Within PBEsol+SOC, CaPtSn (space group P4/nmm, no. 129) is found to have a D(E) averaged from about 0.2 eV below to about 0.2 eV above EF of 0.591 states/eV per atom. Within rSCAN, Ag2PtZr (space group Cmcm, no. 63) (with the lattice vectors of ZrPtPd2) is found to have a D(E) averaged from about 0.2 eV below to about 0.2 eV above EF of 0.752 states/eV per atom. Within r2SCAN+rVV10, Nb2Te6Zr (space group P-31m, no. 162) is found to have a D(E) averaged from about 0.2 eV below to about 0.2 eV above EF of 0.600 states/eV per atom, a GH of 23.95 GPa, a Hill Young's modulus EH of 58.02 GPa, a C11 of 96.21 GPa, a C12 of 23.01 GPa and a C13 of 13.05 GPa. CGeSi (space group Imm2, no. 44) (-3% [100] uniaxial strain) was studied in GGA-PBEsol, where its D(E) averaged from about 0.2 eV below to about 0.2 eV above EF equals 0.197 states/eV per atom, its elastic strain energy equals 2.245 meV per atom and its applied uniaxial stress (σ > 0 for tension) equals -2.686 GPa. Within HSE, PbWO3 (space group Pm-3m) is found to have a D(E) averaged from about 0.2 eV below to about 0.2 eV above EF of 0.342 states/eV per atom. Hf2Nb2CN3 (space group Pmmm) (on the lattice of Hf2Zr2CN3) was studied in DFT-LDA, where its D(E) averaged from about 0.2 eV below to about 0.2 eV above EF equals 0.399 states/eV per atom. Within MN15-L, N3Sc2Zr (space group Immm, no. 71) (-1.5% [010] uniaxial strain) is found to have a D(E) averaged from about 0.2 eV below to about 0.2 eV above EF of 0.174 states/eV per atom. W3V (space group Cmcm) (on the lattice of Nb3V) was studied in r²SCAN, where its D(E) averaged from about 0.2 eV below to about 0.2 eV above EF equals 0.410 states/eV per atom. 3R-niobium diselenide (space group R3m, no. 160) (+1% biaxial strain in (0001), no Poisson relaxation) was studied in DFT-LDA, where its D(E) averaged from about 0.2 eV below to about 0.2 eV above EF equals 0.906 states/eV per atom, its average Fermi velocity equals 2.621 10⁵ m/s, its elastic strain energy equals 2.388 meV per atom and its ⟨σ∥⟩ (tension positive) equals 1.925 GPa. Within r2SCAN+SOC, PbPd5 (space group R32, no. 155) is found to have a D(E) averaged from about 0.2 eV below to about 0.2 eV above EF of 0.638 states/eV per atom. Within r²SCAN, Ge2MgPdSr (space group I-4m2, no. 119) is found to have a D(E) averaged from about 0.2 eV below to about 0.2 eV above EF of 0.312 states/eV per atom, a Drude ħω_p (rms average over x, y and z) of 4.271 eV, a bare in-plane plasma frequency ωp,ab of 4.387 eV, a Drude plasma frequency for light polarized along c of 4.028 eV, a direction-averaged ρλ of 19.94 10⁻¹⁶ Ω m² and an in-plane ρλ product of 19.42 10⁻¹⁶ Ω m². CaGaIrMg (space group R3m, no. 160) was studied in r2SCAN+rVV10, where its D(E) averaged from about 0.2 eV below to about 0.2 eV above EF equals 0.601 states/eV per atom and its average Fermi velocity equals 4.432 10⁵ m/s. CaMgAu2 (space group P4/mmm) (+2.4% shear strain between [100] and [001]) was studied in r2SCAN+SOC, where its D(E) averaged from about 0.2 eV below to about 0.2 eV above EF equals 0.355 states/eV per atom, its average Fermi velocity equals 8.744 10⁵ m/s, its elastic strain energy equals 1.158 meV per atom and its σ_shear equals 0.762 GPa. Within MS2, Cu2HfPt (space group P4/mmm, no. 123) is found to have a D(E) averaged from about 0.2 eV below to about 0.2 eV above EF of 0.910 states/eV per atom and an average Fermi velocity of 3.212 10⁵ m/s. Cu2GeHgSe2Te2 (space group Fmm2, no. 42) (+0.8% (010) biaxial strain) was studied in DFT-LDA, where its D(E) averaged from about 0.2 eV below to about 0.2 eV above EF equals 0.116 states/eV per atom, its elastic strain energy equals 1.101 meV per atom and its ⟨σ∥⟩ (tension positive) equals 0.852 GPa. ZrTiWSi6 (space group P2) was studied in MS-PBEl, where its D(E) averaged from about 0.2 eV below to about 0.2 eV above EF equals 0.249 states/eV per atom. Within WC, ordered NbZr0.5Ti0.5N2 (space group P3m1, no. 156) is found to have a D(E) averaged from about 0.2 eV below to about 0.2 eV above EF of 0.368 states/eV per atom. PdNiCuAl (space group I-4m2) was studied in HSE12, where its D(E) averaged from about 0.2 eV below to about 0.2 eV above EF equals 0.185 states/eV per atom and its average Fermi velocity equals 12.28 10⁵ m/s. Within r²SCAN, WPt (space group Pmma) (remark: doubtful: the average over energy may be far from the value at the Fermi level itself, and can even change the other way) is found to have a D(E) averaged from about 0.2 eV below to about 0.2 eV above EF of 0.589 states/eV per atom. Within BLYP, Ni2AgSn2 (space group P3m1) is found to have a D(E) averaged from about 0.2 eV below to about 0.2 eV above EF of 0.413 states/eV per atom. In the lab, unstrained Pt3V (phase not stated) shows an ordered moment of 1 μB (for V, 1.7 K, atomically ordered). Pt3V (space group Pm-3m, no. 221) (-3% [001] uniaxial strain) was studied in GAM, where its D(E) averaged from about 0.2 eV below to about 0.2 eV above EF equals 1.213 states/eV per atom, its average Fermi velocity equals 2.235 10⁵ m/s, its degree of spin polarisation around EF equals 75.99 %, its largest single-site spin moment (m_max) equals 1.569 μ_B, its elastic strain energy equals 8.179 meV per atom and its applied uniaxial stress (σ > 0 for tension) equals -5.402 GPa. Within r²SCAN, AuIrSn4 (space group P4/mmm, no. 123) is found to have a D(E) averaged from about 0.2 eV below to about 0.2 eV above EF of 0.338 states/eV per atom, a Drude ħω_p (rms average over x, y and z) of 5.156 eV, a bare in-plane plasma frequency ωp,ab of 4.889 eV, a Drude plasma frequency for light polarized along c of 5.653 eV, a direction-averaged ρλ of 16.15 10⁻¹⁶ Ω m² and an in-plane ρλ product of 17.91 10⁻¹⁶ Ω m². CoCuPd8 (space group Cmmm, no. 65) (P = 9 GPa) was studied in vdW-DF, where its D(E) averaged from about 0.2 eV below to about 0.2 eV above EF equals 1.518 states/eV per atom, its degree of spin polarisation around EF equals -38.59 % and its largest single-site spin moment (m_max) equals 2.021 μ_B. Mg2NSb (space group R-3m, no. 166) was studied in DFT-LDA, where its D(E) averaged from about 0.2 eV below to about 0.2 eV above EF equals 0.131 states/eV per atom, its GH equals 39.71 GPa, its Hill Young's modulus EH equals 102.6 GPa, its C11 equals 206.5 GPa, its C12 equals 69.35 GPa and its C13 equals 14.91 GPa.